DFT results

a-InGaZnO₄ (low density, 5.24 g/cc), O atom (neighbours Ga at 1.88 Å (which has 4 O), Ga at 1.92 Å (5 O), In at 2.11 Å (4 O); 3.41 Å from the defect) at an O vacancy (charge 0; the missing O was bonded to 2 In and 2 Zn; nearest metals In at 1.8 Å, In at 2.2 Å, Zn at 2.5 Å and Zn at 2.6 Å), 1 eV broadening, energy scale calibrated to ZnO's measured peak
functional: r2SCAN with half a core hole
remark: not checked against measurements; a learned potential made the glass
peak cross-section of the O K-edge absorption (1st of 4 peaks): 0.38 Mb
peak cross-section of the O K-edge absorption (2nd of 4 peaks): 0.90 Mb
peak cross-section of the O K-edge absorption (3rd of 4 peaks): 1.26 Mb
peak cross-section of the O K-edge absorption (4th of 4 peaks): 0.56 Mb